DFT results

Sr2Hf7O16 (R-3) / DFT (r2SCAN) / shear modulus μ 98.0 GPa / E-modulus 252 GPa / Poisson's ratio 0.29 / ρ 8.92 g cm⁻³ / B 197 GPa / universal anisotropy 0.16
Ba2GeSi3O10 (P21) / DFT (r2SCAN) / C44 34.1 GPa / C55 33.1 GPa / C66 30.3 GPa / C15 -0.4 GPa / C25 -0.4 GPa / C35 -2.0 GPa